We ran transition-state theory on r2SCAN+rVV10 on the reaction CoCp(CO)2 → C7H4CoO2* + H* (by C-H scission; CoCp(CO)2 = dicarbonyl(cyclopentadienyl)cobalt) at a full inhibitor layer of acetic acid (bound by AcOH → C2H3O2* + ½ H2; 7.6 per nm²) on bare Ru(0001) (1.57 nm² cell, gas at 10 Pa) (remark: not checked against measurements; a structure isn't fully relaxed; a surface atom is drawn up, over an unknown barrier; from a constrained structure, not a true saddle; the final products' energy is unknown; the inhibitors move aside, over an unknown barrier; with estimated vibrations) and found that its log10 of the net rate per site in s⁻¹, ignoring competing reactions (150 °C) is -71.4, its log10 of the net rate per site in s⁻¹, ignoring competing reactions (250 °C) is -58.1 and its log10 of the net rate per site in s⁻¹, ignoring competing reactions (350 °C) is -49.0. We ran rev-vdW-DF2//r2SCAN+rVV10 on the reaction O-[C3H9Si]* + Si(OH)(OtBu)3 → O-Si(OtBu)3* + [C3H9Si]OH (Si(OH)(OtBu)3 = tris(tert-butoxy)(hydroxy)silane) at a full inhibitor layer of (dimethylamino)trimethylsilane (bound by SiMe3(NMe2) + H* → SiC3H9* + C2H7N; 2.8 per nm²) on amorphous SiO₂ with 4.1×10¹⁴ OH/cm² (cell footprint 1.45 nm²) (remark: not checked against measurements; from a constrained structure, not a true saddle; one patch of a glass that a learned potential made; the slab has a lower form) and found that its transition-state energy (relative to the separated reactants) is 3.00 eV and its activation barrier (from the adsorbed state) is 3.68 eV. When the reaction AlHMe2 → AlMe2* + H* (AlHMe2 = hydridodimethylaluminium) at a full inhibitor layer of aniline (bound by aniline → C6H6N* + ½ H2; 5.4 per nm²) on bare Cu(111) slab (supercell area 1.48 nm², p_gas = 10 Pa) is calculated with transition-state theory on r2SCAN+rVV10 (remark: not checked against measurements; a lower path may exist; an inhibitor lifts off the surface, over an unknown barrier; assumes that the H is carried off; from a constrained structure, not a true saddle; includes a rearrangement of the surface; other bonds change too; the inhibitors move aside, over an unknown barrier; the top may be a constrained point on the way into the layer; with estimated vibrations), the log10 of the net rate per site in s⁻¹, ignoring competing reactions (150 °C) is -2.9, the log10 of the net rate per site in s⁻¹, ignoring competing reactions (250 °C) is -2.1 and the log10 of the net rate per site in s⁻¹, ignoring competing reactions (350 °C) is -1.5. We ran transition-state theory on optB88-vdW//r2SCAN+rVV10 on the reaction [C5H7O2]* + Zr(NMe2)4 → NMe2* + [C5H7O2]Zr(NMe2)3* (Zr(NMe2)4 = tetrakis(dimethylamido)zirconium) at a full inhibitor layer of acetylacetone (enol) (bound by Hacac + OH* → C5H7O2* + H2O; 3.0 per nm²) on hydroxylated m-ZrO₂(-111) with 4.5 × 10¹⁴ bridging OH/cm² (supercell area 1.33 nm², p_gas = 10 Pa) (remark: not checked against measurements; a higher saddle may lie on the way; an unconfirmed saddle; other bonds change too; the product can fall back, so it assumes a further step that takes 1 s; with estimated vibrations) and found that its log10 of the net rate per site in s⁻¹, ignoring competing reactions (150 °C) is -38.8, its log10 of the net rate per site in s⁻¹, ignoring competing reactions (250 °C) is -35.4 and its log10 of the net rate per site in s⁻¹, ignoring competing reactions (350 °C) is -33.2. When tricarbonyl(cycloheptatriene)molybdenum adsorbed on a full inhibitor layer of butylphosphonic acid (bound by BuPO3H2 → PC4H10O3* + ½ H2; 5.4 per nm²) on bare W(110) slab (cell footprint 1.48 nm²) is calculated with transition-state theory on optB88-vdW//r2SCAN+rVV10 (remark: not checked against measurements; with estimated vibrations), the Arrhenius activation energy of molecular desorption (250 °C) is 0.69 eV, the log10 of the rate constant of molecular desorption in s⁻¹ (150 °C) is 9.6, the log10 of the rate constant of molecular desorption in s⁻¹ (250 °C) is 11.3 and the log10 of the rate constant of molecular desorption in s⁻¹ (350 °C) is 12.3. We ran r2SCAN+rVV10 on the reaction [C6H6N]* + MoCl5 → Cl* + [C6H6N]MoCl4 at a full inhibitor layer of aniline (bound by aniline + OH* → C6H6N* + H2O; 4.6 per nm²) on HfO₂(-111) (monoclinic, hydroxylated, terminal OH 2.3/nm², bridging OH 2.3/nm²) (cell footprint 1.31 nm²) (remark: an unconfirmed saddle) and found that its Bader charge of the reacting Hf atom at the transition state is 2.70 e. When H2 adsorbed on TiN(111), with a full layer of O in the places of the next N, and H on one O in three, carrying the product of O-H* + Ru(dmbd)(CO)3 → O-Ru(CO)3(dmbd·H)* (cell footprint 0.93 nm²) is calculated with r2SCAN+rVV10 (remark: includes a rearrangement of the surface), the change in the cell's dipole moment on adsorption (positive if its positive end points outward) is 0.02 e Å, the change in work function on adsorption is -0.03 eV, the zero-point correction to the adsorption energy is 0.19 eV and the harmonic entropy of adsorption (250 °C, 1 bar) is -121 J/(mol K). We ran transition-state theory on r2SCAN+rVV10 on the reaction [C5H14NSi]* + Hf(NMe2)4 → NMe2* + [C5H14NSi]Hf(NMe2)3* (Hf(NMe2)4 = tetrakis(dimethylamido)hafnium) at a full inhibitor layer of (dimethylamino)trimethylsilane (bound by SiMe3(NMe2) → SiC5H14N* + ½ H2; 1.9 per nm²) on bare Ir(111) slab (supercell area 1.59 nm², p_gas = 10 Pa) (remark: not checked against measurements; with estimated vibrations) and found that its log10 of the prefactor of the reaction from the adsorbed state in s⁻¹ (250 °C) is 7.7 and its log10 of the rate constant of the reaction from the adsorbed state in s⁻¹ (250 °C) is -11.4. We ran transition-state theory on optB88-vdW//r2SCAN+rVV10 on MoO2Cl2 adsorbed on a full inhibitor layer of trimethoxy(propyl)silane (bound by Si(nPr)(OMe)3 + H* → SiC5H13O2* + CH4O; 2.0 per nm²), less one molecule per cell, on amorphous WO3 with 4.1 OH per nm² (a model of tungsten's native oxide) (1.46 nm² cell) (remark: not checked against measurements; one patch of a glass that a learned potential made; with estimated vibrations) and found that its Arrhenius activation energy of molecular desorption (400 °C) is 0.88 eV, its log10 of the rate constant of molecular desorption in s⁻¹ (250 °C) is 9.4, its log10 of the rate constant of molecular desorption in s⁻¹ (400 °C) is 11.3 and its log10 of the rate constant of molecular desorption in s⁻¹ (550 °C) is 12.5. When the reaction [C4H9O3P]* + Ru(tmm)(CO)3 → [C4H9O3P]Ru(tmm)(CO)2* + CO (Ru(tmm)(CO)3 = tricarbonyl(trimethylenemethane)ruthenium) at a full inhibitor layer of butylphosphonic acid (bound by BuPO3H2 → PC4H10O3* + H*; 2.8 per nm²), less one molecule per cell, on wurtzite CoO(0001) with 5.7 bridging OH per nm² (a model of native cobalt oxide) (cell footprint 1.40 nm²) is calculated with optB88-vdW//r2SCAN+rVV10 (remark: not checked against measurements; this method nearly closes the oxide's gap), the reaction energy (from the separated reactants to the adsorbed products) is 0.27 eV and the reaction energy (from the separated reactants to the separated products) is 0.44 eV. We ran transition-state theory on ωB97M-V//r2SCAN+rVV10 on the reaction [C2H5O]* + Mo(NtBu)2(NMe2)2 → NMe2* + [C2H5O]Mo(NtBu)2(NMe2) (Mo(NtBu)2(NMe2)2 = bis(tert-butylimido)bis(dimethylamido)molybdenum) at a full inhibitor layer of ethanol (bound by EtOH + OH* → C2H5O* + H2O; 5.4 per nm²), less one molecule per cell, on amorphous Al₂O₃ with 7.2×10¹⁴ OH/cm² (supercell area 1.11 nm², p_gas = 10 Pa) (remark: not checked against measurements; crowded by its periodic images; from a constrained structure, not a true saddle; in the adsorbed product the ligand only bridges to the surface; one patch of a glass that a learned potential made; the constraint may raise the top; the slab has a lower form; with estimated vibrations) and found that its log10 of the net rate per site in s⁻¹, ignoring competing reactions (150 °C) is -13.9, its log10 of the net rate per site in s⁻¹, ignoring competing reactions (250 °C) is -12.3 and its log10 of the net rate per site in s⁻¹, ignoring competing reactions (350 °C) is -11.2. When the reaction Ru(tmm)(CO)3 → Ru(CO)3* + tmm* (Ru(tmm)(CO)3 = tricarbonyl(trimethylenemethane)ruthenium) on Mo(110), with half a layer of O in threefold hollows (2×1) (1.12 nm² cell) is calculated with rev-vdW-DF2//r2SCAN+rVV10 (remark: r2SCAN+rVV10 missed its lab check on barriers; crowded by its periodic images), the transition-state energy (relative to the separated reactants) is -0.21 eV and the largest barrier from a minimum on the path itself is 0.87 eV. We ran r2SCAN+rVV10 on the reaction C6H11O* + H2O → C6H12O + OH* at a full inhibitor layer of 3-hexyne (bound by hexyne + H* → C6H11*; 2.7 per nm²) on amorphous MoO3 with 4.1 OH per nm² (a model of molybdenum's native oxide) (1.46 nm² cell) (remark: this method missed its lab check on layers' densities and losses; a higher saddle may lie on the way; one patch of a glass that a learned potential made; the reference surface relaxed to a lower form) and found that its transition-state energy (relative to the separated reactants) is 0.80 eV. We ran transition-state theory on rev-vdW-DF2//r2SCAN+rVV10 on the reaction C2H3O2* + H2 → AcOH + H* at a full inhibitor layer of acetic acid (bound by AcOH → C2H3O2* + ½ H2; 7.2 per nm²) on bare Pt(111) (1.67 nm² cell, gas at 10 Pa) (remark: r2SCAN+rVV10 missed its lab check on layers' densities and losses) and found that its log10 of the reverse rate constant in s⁻¹ (250 °C) is 5.4 and its log10 of the reaction probability per collision (250 °C) is -4.7. We ran r2SCAN+rVV10 on the reaction SiMe3(NMe2) → SiMe3* + NMe2* (SiMe3(NMe2) = (dimethylamino)trimethylsilane) on bare β-Mo2N(001) (cell footprint 1.44 nm²) (remark: this method missed its lab check on barriers; r2SCAN+rVV10's magnetism here may be an artefact; the path was followed in a higher electronic state; the slab has a lower form) and found that its activation barrier (from the adsorbed state) is 0.98 eV and its transition-state energy (relative to the separated reactants) is -0.65 eV. When the reaction [C6H5N]H* + Hf(NMe2)4 → [C6H5N]Hf(NMe2)3* + HNMe2 (Hf(NMe2)4 = tetrakis(dimethylamido)hafnium) at a full inhibitor layer of aniline (bound by aniline + OH* → C6H6N* + H2O; 4.9 per nm²) on wurtzite ZnO(0001) surface hydroxylated with 5.6 OH/nm² at bridging sites (supercell area 1.44 nm², p_gas = 10 Pa) is calculated with transition-state theory on HSE06-D3(BJ)//r2SCAN+rVV10 (remark: not checked against measurements; from a constrained structure, not a true saddle; the polar slab has an unscreened field; with estimated vibrations), the log10 of the rate constant of the reaction from the adsorbed state in s⁻¹ (250 °C) is -66.5.